DFT results

- AgSn3 in P4/mmm: HSE lowest Γ-point phonon frequency excluding acoustic modes (imaginary reported as negative) -27.63 cm⁻¹
- CaMgAg in I4mm: TM formation enthalpy -0.1 eV atom⁻¹
- Y$_{2}$PtGa$_{3}$ in Cm: GGA-PBEsol formation enthalpy -0.9 eV atom⁻¹
- PtRh2 in Cmcm: GGA-PBEsol bulk resistivity at room temperature 14 micro-ohm cm
- K$_{2}$CN$_{2}$ in C2/m: MS0 volume 18 Å³/atom
- InGaTe2I2 in P1: HSE06+D3(BJ) theoretical band gap 1.6 eV
- MgSc$_{2}$HfO$_{6}$ in R3: LDA volume 11 Å³/atom
- AgAl$_{2}$O$_{3}$Cl in Cm: HSE12 (remark: doubtful) directional harmonic mean hole mass ⟨1/m$_{h}$*⟩⁻¹ 1.255 m₀